Computed values

β-Si3N4(0001) with 6.0 OH and 6.0 NH per nm², carrying the product of O-H* + Ru(cymene)(chd) → O-Ru(cymene)(chd·H)*, reaction Ru(cymene)(chd·H)* + H2 → Ru(chd·H)(H2)* + cymene, surface cell area 1.50 nm² by ωB97M-V//r2SCAN+rVV10 (remark: not checked against measurements; a lower path may exist; from a constrained structure, not a true saddle; the slab has a lower form) → activation barrier from the adsorbed state 1.56 eV, TS energy relative to separated reactants 1.45 eV
(0001) facet of hexagonal La<sub>2</sub>O<sub>3</sub> bearing 10.0 hydroxyl (OH) groups per square nanometer, reaction MoCl5 → MoCl4* + Cl* at a full inhibitor layer of aniline (bound by aniline + OH* → C6H6N* + H2O; 3.3 per nm²), surface cell area 1.20 nm² by r2SCAN+rVV10 (remark: not checked against measurements; a higher saddle may lie on the way; an unconfirmed saddle; other bonds change too; the adsorbed precursor is ionized, so this holds only at about one per cell; the inhibitors move aside, over an unknown barrier; the slab has a lower form; the surface has many forms, and lower ones may exist) → activation barrier from the adsorbed state 0.62 eV
hydroxylated monoclinic ZrO2(-111), with 4.5 bridging OH per nm², carrying the product of O-H* + Ru(PhEt)(Et-chd) → O-Ru(PhEt)(Et-chd·H)*, reaction Ru(PhEt)(Et-chd·H)* + H2 → Ru(Et-chd·H)(H2)* + PhEt (with further changes of bonds, with the co-reactant's H-H bond parted), surface cell area 1.33 nm² by rev-vdW-DF2//r2SCAN+rVV10 (remark: not checked against measurements; a lower path may exist; an unconfirmed saddle; other bonds change too; the saddle may be that of another motion) → activation barrier from the adsorbed state 1.38 eV, TS energy relative to separated reactants 1.18 eV
H/Si<sub>0.5</sub>Ge<sub>0.5</sub>(100)-(2×1) (two H per dimer, one on each atom), reaction Si-H* + Hf(NMe2)4 → Si-NMe2* + HfH(NMe2)3 (Hf(NMe2)4 = tetrakis(dimethylamido)hafnium), surface cell area 1.22 nm² by r2SCAN+rVV10 (remark: this method missed its lab check on barriers; an approximate top, which may be no true saddle; one random arrangement of the alloy) → activation barrier from the adsorbed state 0.73 eV, TS energy relative to separated reactants 0.04 eV
OH-terminated amorphous InGaZnO<sub>4</sub> (6.9 OH nm⁻²), reaction O-H* + Ru(dmbd)(CO)3 → O-Ru(CO)3(dmbd·H)* (Ru(dmbd)(CO)3 = tricarbonyl(2,3-dimethylbutadiene)ruthenium), surface cell area 1.16 nm² by rev-vdW-DF2//r2SCAN+rVV10 (remark: r2SCAN+rVV10 missed its lab check on barriers; a lower path may exist; one patch of a glass that a learned potential made; the slab has a lower form) → activation barrier from the adsorbed state 1.71 eV, TS energy relative to separated reactants 0.98 eV
methylated amorphous SiO2 (a model of SiOCH), with 2.8 Si-CH3 and 1.4 OH per nm², carrying the product of O-H* + Mo(C6H6)2 → O-Mo(C6H6)(C6H6·H)*, reaction Mo(C6H6)(C6H6·H)* + H2 → MoH(C6H6)* + C6H6·H2, surface cell area 1.45 nm² by HSE06-D3(BJ)//r2SCAN+rVV10 (remark: not checked against measurements; a lower path may exist; one patch of a glass that a learned potential made; the slab may have a lower form) → activation barrier from the adsorbed state 0.89 eV, TS energy relative to separated reactants 0.81 eV
amorphous HfO<sub>2</sub> at an OH density of 6.7 per nm² with adsorbed Mo(cht)(CO)<sub>2</sub>*, formed by loss of CO from Mo(cht)(CO)<sub>3</sub>, reaction Mo(cht)(CO)2* + H2 → Mo(cht)(CO)(H2)* + CO (with further changes of bonds), surface cell area 1.19 nm² by ωB97M-V//r2SCAN+rVV10 (remark: not checked against measurements; a higher saddle may lie on the way; a lower path may exist; one patch of a glass that a learned potential made; the precursor's own reaction is doubtful; the reference surface relaxed to a lower form; the surface rearranged as it relaxed) → activation barrier from the adsorbed state 2.29 eV, TS energy relative to separated reactants 2.17 eV
clean platinum (111) surface, reaction C6H17N2Si* + H2O → SiMe2(NMe2)2 + OH* at a full inhibitor layer of bis(dimethylamino)dimethylsilane (bound by SiMe2(NMe2)2 → SiC6H17N2* + ½ H2; 1.2 per nm²), surface cell area 1.67 nm² by r2SCAN+rVV10 (remark: this method missed its lab check on layers' densities and losses) → activation barrier from the adsorbed state 1.75 eV, TS energy relative to separated reactants 1.20 eV, ΔE, separated reactants → adsorbed products 0.40 eV, overall energy change of reaction from isolated reactants to isolated products 2.09 eV, energy cost of desorbing the volatile by-product 1.69 eV
bare TiN(100) slab, reaction Ru(tmm)(CO)3 → Ru(tmm)(CO)2* + CO* (Ru(tmm)(CO)3 = tricarbonyl(trimethylenemethane)ruthenium) at a full inhibitor layer of butanoic acid (bound by nPrCOOH → C4H7O2* + ½ H2; 5.6 per nm²), less one molecule per cell,, surface cell area 1.78 nm² by rev-vdW-DF2//r2SCAN+rVV10 (remark: not checked against measurements; a higher saddle may lie on the way; from a constrained structure, not a true saddle; its electronic state is in doubt) → activation barrier from the adsorbed state 2.84 eV
OH-terminated amorphous Al<sub>2</sub>O<sub>3</sub> (7.2 OH nm⁻²), reaction C4H7O2* + H2 → nPrCOOH + H* at a full inhibitor layer of butanoic acid (bound by nPrCOOH + OH* → C4H7O2* + H2O; 4.5 per nm²), surface cell area 1.11 nm² by HSE06-D3(BJ)//r2SCAN+rVV10 (remark: r2SCAN+rVV10 missed its lab check on layers' densities and losses; a higher saddle may lie on the way; one patch of a glass that a learned potential made; the reference surface relaxed to a lower form; the slab has a lower form) → activation barrier from the adsorbed state 1.83 eV, TS energy relative to separated reactants 1.75 eV
amorphous WO3 with 4.1 OH per nm² (a model of tungsten's native oxide), carrying the product of Mo(PhEt)2 → Mo(PhEt)* + PhEt, reaction Mo(PhEt)* + H2 → MoH(PhEt·H)*, surface cell area 1.46 nm² by r2SCAN+rVV10 (remark: not checked against measurements; a higher saddle may lie on the way; a lower path may exist; one patch of a glass that a learned potential made; the precursor's own reaction is doubtful) → activation barrier from the adsorbed state 0.70 eV, TS energy relative to separated reactants 0.59 eV
clean ruthenium (0001) surface, reaction C8H18O3P* → C8H17* + HO3P* at a full inhibitor layer of octylphosphonic acid (bound by OctPO3H2 → PC8H18O3* + ½ H2; 5.7 per nm²), surface cell area 1.57 nm² by rev-vdW-DF2//r2SCAN+rVV10 (remark: r2SCAN+rVV10 missed its lab check on layers' densities and losses) → reaction barrier 2.89 eV
Cu(100), with half a layer of Cl in fourfold hollows (c(2×2)), reaction MoO2Cl2 → MoO2Cl2 (which only trades Cl with the surface, and is left with no bond to it), 1.01 nm² cell by RPBE//r2SCAN+rVV10 (remark: r2SCAN+rVV10 missed its lab check on barriers; a higher saddle may lie on the way; the saddle may be that of another motion) → activation barrier from the adsorbed state 1.20 eV, TS energy relative to separated reactants 1.50 eV
amorphous Ta2O5 with 4.7 OH per nm², carrying the product of O-H* + MoOCl4 → O-MoOCl3* + HCl, reaction MoOCl3* + H2 → MoHOCl2* + HCl, 1.27 nm² cell by optB88-vdW//r2SCAN+rVV10 (remark: not checked against measurements; a lower path may exist; one patch of a glass that a learned potential made; the precursor's own reaction is doubtful; the slab has a lower form) → activation barrier from the adsorbed state 1.10 eV, TS energy relative to separated reactants 1.00 eV
4H-SiC(0001), with one OH on each top Si atom, reaction O-H* + Ru(PhEt)(Et-chd) → O-Ru(PhEt)(Et-chd·H)* (Ru(PhEt)(Et-chd) = (1-ethyl-1,4-cyclohexadiene)(ethylbenzene)ruthenium), 0.98 nm² cell by optB88-vdW//r2SCAN+rVV10 (remark: r2SCAN+rVV10 missed its lab check on barriers; a lower path may exist; crowded by its periodic images; on the hexagonally stacked one of this polytype's two terraces) → activation barrier from the adsorbed state 1.91 eV, TS energy relative to separated reactants 0.76 eV
Ge(100)-(2×1), with one H on each dimer atom, reaction Ge-H* + SiCl4 → Ge-Cl* + SiHCl3, 1.28 nm² cell by ωB97M-V//r2SCAN+rVV10 (remark: r2SCAN+rVV10 missed its lab check on barriers) → activation barrier from the adsorbed state 1.68 eV, TS energy relative to separated reactants 1.24 eV